Ti3C2N (space group P-3m1, trigonal), uniaxial [1-100] strain of +2.4% by PBEsol -> lowest Γ-point phonon frequency excluding acoustic modes (imaginary reported as negative) 182.5 1/cm
In5NSb4 (space group I-4, tetragonal) by optPBE-vdW -> lowest Γ-point phonon frequency excluding acoustic modes (imaginary reported as negative) 40.11 1/cm
Sr-Mg-Pt-Ga compound SrMg2PtGa (space group I4mm, tetragonal) by PBEsol -> lowest Γ-point phonon frequency excluding acoustic modes (imaginary reported as negative) 80.27 1/cm, phonon-induced electrical resistivity parallel to the basal plane at 300 K 17.13 μΩ·cm, phonon-limited resistivity along the c axis at 300 K 12.03 μΩ·cm, total EPC strength λ 0.374, electron mean free path (EMFP) at 300 K 8.679 nm
CsHgBiBr3Cl3 (space group P1, triclinic) by MACE-MPA-0 (machine-learned potential) -> lowest Γ-point phonon frequency excluding acoustic modes (imaginary reported as negative) 20.37 1/cm
Be2PN3 (space group Cmc2_1, orthorhombic), at 5 GPa by PBEsol -> lowest Γ-point phonon frequency excluding acoustic modes (imaginary reported as negative) 315.6 1/cm, ⟨ε_∞⟩ 4.666, isotropically averaged refractive index n(λ → ∞) 2.160
stannite Cu2CdSiTe4 (space group I-42m, tetragonal) by B3LYP+SOC -> lowest Γ-point phonon frequency excluding acoustic modes (imaginary reported as negative) 48.17 1/cm
Cd3Zn3SeTe5 (space group P3m1), +2% uniaxial strain along [0001] by PET-MAD-S 1.6+D3(BJ) (machine-learned potential) -> lowest Γ-point phonon frequency excluding acoustic modes (imaginary reported as negative) 21.00 1/cm
BC8 Si by LDA -> lowest Γ-point phonon frequency excluding acoustic modes (imaginary reported as negative) 153.1 1/cm